{"formula": "low-cristobalite SiO2 (101) facet carrying trimethylsilyloxy groups at 2.4/nm² and OH at 2.4/nm²", "case": "O atom (in C2HF3O2; bonded to H and C) of reacted CF3COOH (turned into C3H4F3O2 (with CH3 from the slab, on Si)), at a coverage of 0.61/nm²", "xc": "r²SCAN on r²SCAN+rVV10 geometries", "remark": "one of several forms of this termination; other products may be lower", "Bader atomic charge q(O) in the electronic ground state [e]": -1.21, "q_Bader(O) with the core hole (hole charge included) [e]": -0.71, "Bader electron gain ΔN of the adsorbate in response to core ionization (overestimates the transferred charge)": 0.25}